Calculated properties

Mo₃NbTi (R3m, rhombohedral) was studied in GGA-PBEsol, where its calculated band gap equals 0.00 eV.
Within GGA-PBEsol, Cd4SSe2Te (Cmmm) is found to have a V/N of 22.8 Å³/atom.
Within HSE, WLuO₄ (P2/c, monoclinic) (at 15 GPa) (remark: doubtful: the run may have ended in a false, metastable or unconverged electronic or spin state) is found to have a density of states N(E) averaged over approximately E_F ± 0.4 eV of 0.220 states/eV per atom.
CaO3 (Aea2) was studied in GGA-PBEsol, where its V/N equals 12.0 Å³/atom.
NbWS3Se (P3m1) was studied in rVV10, where its elastic stiffness coefficient c33 equals 59.22 GPa, its elastic stiffness coefficient c44 equals 9.43 GPa and its Poisson's ratio (Hill) equals 0.276.
Within WC, SnZnAg₂S₃Te (Cm, monoclinic) is found to have a V/N of 24.1 Å³/atom.
TiPbF₆ (Fm-3m, cubic) (+3% uniaxial strain along [001], other dimensions held) was studied in GGA-PBEsol, where its elastic strain energy equals 6.376 meV atom⁻¹ and its applied uniaxial stress (σ > 0 for tension) equals 3.079 GPa.
In₂YLaO₆ (Pmn2₁, orthorhombic) was studied in GGA-PBEsol, where its V/N equals 13.4 Å³/atom.
Within GGA-PBEsol, zinc-blende GeC (F-43m) is found to have a V/N of 11.9 Å³/atom.
GaLa₂Ge (Fm-3m, cubic) was studied in mBEEF, where its V/N equals 26.0 Å³/atom.
Within HSE12s, YMg₅ (Cmmm, orthorhombic) (+1.2% shear strain between [001] and [100]) is found to have a lowest zone-center optical phonon frequency (negative if imaginary) of 138.8 1/cm.
Au₂Nb₂TaHf₃ (I4mm, tetragonal) was studied in PET-OMat-S (machine-learned potential), where its shear sound speed (polycrystalline) equals 1.777 km/s and its elastic-constant Debye temperature T_D equals 221.9 K.
Within r²SCAN, TiSi2-type Al₂Ru is found to have a lowest zone-center optical phonon frequency (negative if imaginary) of 132.3 1/cm.
C15 Co₂Zr (Fd-3m, cubic) (+1.6% uniaxial strain along [001]) was studied in HISS, where its calculated band gap equals 0.00 eV.
Within r2SCAN0, V₂SrO₆ (C2/m, monoclinic) (+2.4% biaxial strain in the (010) plane) is found to have a calculated band gap of 5.24 eV.
Within HSE, GaTlFr₂Cl₆ (Fm-3m, cubic) is found to have a calculated band gap of 3.61 eV.